Simulation summary

* baryte (barium sulfate): r2SCAN 1D u_rms(Ba) at 298 K 0.106 Å, 1D u_rms(S) at 298 K 0.096 Å, 1D u_rms(O) at 298 K 0.133 Å
* monoclinic FeRuTe4 (No. 10): r2SCAN 1D u_rms(Fe) at 298 K 0.062 Å, 1D u_rms(Ru) at 298 K 0.057 Å, 1D u_rms(Te) at 298 K 0.063 Å
* CaCu2O3 (Pmmn): r2SCAN 1D u_rms(Ca) at 298 K 0.098 Å, 1D u_rms(Cu) at 298 K 0.092 Å, 1D u_rms(O) at 298 K 0.102 Å
* tetragonal AgInSnSe4 (No. 82): r2SCAN+rVV10 1D u_rms(Ag) at 298 K 0.167 Å, 1D u_rms(In) at 298 K 0.128 Å, 1D u_rms(Sn) at 298 K 0.114 Å, 1D u_rms(Se) at 298 K 0.126 Å
* monoclinic Mn5CrO12 (No. 12): r2SCAN+U+rVV10 1D u_rms(Mn) at 298 K 0.068 Å, 1D u_rms(Cr) at 298 K 0.078 Å, 1D u_rms(O) at 298 K 0.077 Å
* maricite-type AgMnVO4: r2SCAN+U 1D u_rms(Ag) at 298 K 0.123 Å, 1D u_rms(Mn) at 298 K 0.110 Å, 1D u_rms(V) at 298 K 0.078 Å, 1D u_rms(O) at 298 K 0.105 Å
* monoclinic Mg5NiO6 (No. 12): r2SCAN+U 1D u_rms(Mg) at 298 K 0.063 Å, 1D u_rms(Ni) at 298 K 0.058 Å, 1D u_rms(O) at 298 K 0.063 Å
* tetragonal Cu2MoSe4 (No. 111): r2SCAN+rVV10 1D u_rms(Cu) at 298 K 0.125 Å, 1D u_rms(Mo) at 298 K 0.095 Å, 1D u_rms(Se) at 298 K 0.119 Å
* monoclinic Rb2LiLa(BO3)2 (No. 14): r2SCAN 1D u_rms(Rb) at 298 K 0.135 Å, 1D u_rms(Li) at 298 K 0.110 Å, 1D u_rms(La) at 298 K 0.082 Å, 1D u_rms(B) at 298 K 0.096 Å, 1D u_rms(O) at 298 K 0.117 Å
* orthorhombic Zn2SnSiN4 (No. 31): r2SCAN 1D u_rms(Zn) at 298 K 0.070 Å, 1D u_rms(Sn) at 298 K 0.059 Å, 1D u_rms(Si) at 298 K 0.055 Å, 1D u_rms(N) at 298 K 0.065 Å
* orthorhombic BaNi2Ge (No. 59): r2SCAN 1D u_rms(Ba) at 298 K 0.119 Å, 1D u_rms(Ni) at 298 K 0.097 Å, 1D u_rms(Ge) at 298 K 0.097 Å
* Sr2YCu2GaO7 (Ima2): r2SCAN 1D u_rms(Sr) at 298 K 0.087 Å, 1D u_rms(Y) at 298 K 0.068 Å, 1D u_rms(Cu) at 298 K 0.072 Å, 1D u_rms(Ga) at 298 K 0.074 Å, 1D u_rms(O) at 298 K 0.090 Å
* MnGa4O8 (C2/m): r2SCAN+U 1D u_rms(Mn) at 298 K 0.056 Å, 1D u_rms(Ga) at 298 K 0.062 Å, 1D u_rms(O) at 298 K 0.074 Å
* orthorhombic Ca3Ga2P4 (No. 58): r2SCAN 1D u_rms(Ca) at 298 K 0.102 Å, 1D u_rms(Ga) at 298 K 0.088 Å, 1D u_rms(P) at 298 K 0.087 Å
* tetragonal NiPt3 (No. 123): r2SCAN 1D u_rms(Ni) at 298 K 0.071 Å, 1D u_rms(Pt) at 298 K 0.065 Å
* trigonal Mn2Co3Ga (No. 164): r2SCAN 1D u_rms(Mn) at 298 K 0.060 Å, 1D u_rms(Co) at 298 K 0.062 Å, 1D u_rms(Ga) at 298 K 0.065 Å
* orthorhombic LaS2 (lanthanum disulfide) (No. 62): r2SCAN 1D u_rms(La) at 298 K 0.083 Å, 1D u_rms(S) at 298 K 0.091 Å
* cubic Ba2PtZrO6 (No. 225): r2SCAN 1D u_rms(Ba) at 298 K 0.074 Å, 1D u_rms(Pt) at 298 K 0.045 Å, 1D u_rms(Zr) at 298 K 0.054 Å, 1D u_rms(O) at 298 K 0.080 Å
* YCu2Si2 (I4/mmm): r2SCAN 1D u_rms(Y) at 298 K 0.070 Å, 1D u_rms(Cu) at 298 K 0.082 Å, 1D u_rms(Si) at 298 K 0.072 Å
* AgMg2GaTe4 (I-42m): r2SCAN+rVV10 1D u_rms(Ag) at 298 K 0.174 Å, 1D u_rms(Mg) at 298 K 0.142 Å, 1D u_rms(Ga) at 298 K 0.124 Å, 1D u_rms(Te) at 298 K 0.128 Å
* Ni3Ti-type ZrPd3: r2SCAN 1D u_rms(Zr) at 298 K 0.068 Å, 1D u_rms(Pd) at 298 K 0.069 Å
* orthorhombic BaAl2Se2S2 (No. 66): r2SCAN+rVV10 1D u_rms(Ba) at 298 K 0.117 Å, 1D u_rms(Al) at 298 K 0.104 Å, 1D u_rms(Se) at 298 K 0.109 Å, 1D u_rms(S) at 298 K 0.109 Å
* Er4YAl15 (R-3m): r2SCAN 1D u_rms(Er) at 298 K 0.064 Å, 1D u_rms(Y) at 298 K 0.069 Å, 1D u_rms(Al) at 298 K 0.084 Å
* BaYTe2F (P4/mmm): r2SCAN+rVV10 1D u_rms(Ba) at 298 K 0.143 Å, 1D u_rms(Y) at 298 K 0.088 Å, 1D u_rms(Te) at 298 K 0.121 Å, 1D u_rms(F) at 298 K 0.143 Å
* CaNi2O3(O2) (Pmmn): r2SCAN+U 1D u_rms(Ca) at 298 K 0.100 Å, 1D u_rms(Ni) at 298 K 0.071 Å, 1D u_rms(O) at 298 K 0.090 Å
* GdFeO3-type bismuth manganite: r2SCAN+U 1D u_rms(Bi) at 298 K 0.087 Å, 1D u_rms(Mn) at 298 K 0.068 Å, 1D u_rms(O) at 298 K 0.094 Å
* KN5 (Pnma): r2SCAN 1D u_rms(K) at 298 K 0.166 Å, 1D u_rms(N) at 298 K 0.188 Å
* orthorhombic Sr3MnAs3 (No. 62): r2SCAN+rVV10 1D u_rms(Sr) at 298 K 0.107 Å, 1D u_rms(Mn) at 298 K 0.100 Å, 1D u_rms(As) at 298 K 0.104 Å
* hexagonal Hf2CP (No. 194): r2SCAN 1D u_rms(Hf) at 298 K 0.054 Å, 1D u_rms(C) at 298 K 0.064 Å, 1D u_rms(P) at 298 K 0.059 Å
* Sr2LuIrO6 (P21/c): r2SCAN 1D u_rms(Sr) at 298 K 0.090 Å, 1D u_rms(Lu) at 298 K 0.060 Å, 1D u_rms(Ir) at 298 K 0.051 Å, 1D u_rms(O) at 298 K 0.090 Å
* trigonal Li2BaMnV2O8 (No. 147): r2SCAN+U 1D u_rms(Li) at 298 K 0.110 Å, 1D u_rms(Ba) at 298 K 0.091 Å, 1D u_rms(Mn) at 298 K 0.080 Å, 1D u_rms(V) at 298 K 0.072 Å, 1D u_rms(O) at 298 K 0.097 Å
* B19 TiAu: r2SCAN 1D u_rms(Ti) at 298 K 0.080 Å, 1D u_rms(Au) at 298 K 0.077 Å